formula & symmetry & case & expt. & theory & remark & result \\
\hline
SiGeC14 & Imm2 & - & - & GFN1-xTB (tight binding) & - & hole mass (harmonic mean over directions) 0.811 m_e; shear modulus (Hill average) 258.6 GPa; Young's modulus (Hill average) 632.4 GPa; highest zone-centre vibration of the computed cell 1217 cm⁻¹; energy of mixing from SiC7 and GeC7 in the Amm2 structure -4.471 meV/atom \\
TiSn2S3Se3 & R3 & - & - & r2SCAN+rVV10 & doubtful: the gap is so narrow that the bands may be inverted & mean electron effective mass 0.55 m_e \\
antifluorite K2Te & - & (111)-oriented surface, 19.0 Å film & - & HSE06@PBE & - & calculated band gap 2.75 eV \\
AlBP2 & Pmc2_1 & - & - & GGA-PBEsol & - & formation energy -0.30 eV/atom \\
Mg2HgZn2Te5 & R3m & - & - & PET-OMat-S (machine-learned potential) & - & lowest optical phonon at the zone centre (negative if imaginary) 19.45 cm⁻¹ \\
cadmium aluminum sulfide (CdAl2S4) & I4_1/amd & Bi replacing Cd, 1 in 4 & - & DFT-LDA & doubtful & substitution energy 2.87 eV \\
Cd5S4Se & R3m & neutral O interstitial, 30-atom cell, from the pure elements & - & PBE+D3 & doubtful: it includes the strain energy of another functional's geometry & formation energy -0.09 eV \\
cobalt nickel silicide (CoNiSi4) & C2/m & - & - & GGA-PBEsol & - & lattice constant a 12.51 Å; lattice constant b 3.770 Å; lattice constant c 6.535 Å; density 5.036 g/cm³; mean distance to the nearest neighbour 2.293 Å; β of the conventional cell 100.1 ° \\
tin germanide (SnGe) & R-3m & (0001)-oriented surface, 7.1 Å film, hydrogen-capped & - & PET-OMat-S (machine-learned potential) & - & surface energy relative to the bulk and H2 molecules 0.351 J/m² \\
Mo2STe3 & P3m1 & - & - & PBE0@PBE & - & calculated widest gap near the Fermi level 1.359 eV; calculated gap between filled and empty levels 1.359 eV \\
L10 CoNi & - & - & - & PET-OMat-S (machine-learned potential) & - & formation energy 0.00 eV/atom \\
chalcopyrite CuGaS2 & I-42d & (110)-oriented surface, 7.5 Å film & bulk CuGaS2 (I-42d): band gap 2.46 eV (single crystal, 110 K, direct, A transition, E parallel c, stoichiometric yellow crystal, reflection) & HSEsol & - & calculated smallest direct gap 2.626 eV \\
niobium tungsten sulfide (NbWS4) & P-6m2 & Cl replacing S (next to 3 W), under +3% of biaxial strain in the (0001) plane, 25% Cl & - & PBE+D3(BJ) & - & lattice constant a 3.324 Å; lattice constant c 11.93 Å; mean distance from the doped site to its 3 nearest neighbours 2.574 Å; change in volume per atom -0.012 % \\
indium gallium selenide (InGa5Se6) & Cm & freestanding sheet, 2 layers & - & r2SCAN+D3(BJ) & - & cleavage energy 0.26 J/m2 \\
SrCaHfZrO6 & I-4 & - & - & r2SCAN+rVV10 & doubtful: it includes the strain energy of another functional's geometry & energy of mixing from SrCaHf2O6 and SrCaZr2O6 in the I-42m structure 0.180 meV/atom \\
B11 ZrAg & P4/nmm & In replacing Ag, 1 in 16 & - & GGA-PBEsol & - & density of states within about 0.4 eV of the Fermi level 0.546 states/eV per atom \\